DFT results

DD-PBE0 on HSE06 geometries predicts that Y_Zr–Ta_Hf in HfZrO₄ (Pc) (polar orthorhombic phase, Hf and Zr in alternate (001) planes, charge +1, spin 1/2, about C1 symmetry, nucleus: Hf with 7 O at 2.09 to 2.26 Å, 2.11 Å from the atom with the most spin) (remark: a lower, rearranged state exists; the isotropic part lacks core polarization) has an isotropic ¹⁷⁷Hf hyperfine coupling a of -18.1 MHz and an axial ¹⁷⁷Hf hyperfine coupling b (A∥ = a + 2b) of -0.58 MHz. DD-PBE0 on HSE06 geometries gives C on O's site next to Ta on Hf's site in monoclinic HfO2 (P21/c) (charge +2, spin 1/2, on the O site with 3 Hf at a mean 2.08 Å, about C1 symmetry, nucleus: Hf with 7 O at 2.04 to 2.30 Å, 3.07 Å from the atom with the most spin) (remark: hardly checked against measurements for such a metal; the isotropic part lacks core polarization) an isotropic ¹⁷⁷Hf hyperfine coupling a of 13.9 MHz and an axial ¹⁷⁷Hf hyperfine coupling b (A∥ = a + 2b) of 0.99 MHz. r²SCAN on HSE06 geometries gives Ge on Hf's site in HfSiO4 (I41/amd) (charge +1, spin 1/2, about C1 symmetry, nucleus: Hf with 8 O at 2.06 to 2.37 Å, 2.16 Å from the atom with the most spin) (remark: the isotropic part lacks core polarization) an isotropic ¹⁷⁷Hf hyperfine coupling a of -15.1 MHz and an axial ¹⁷⁷Hf hyperfine coupling b (A∥ = a + 2b) of 0.41 MHz.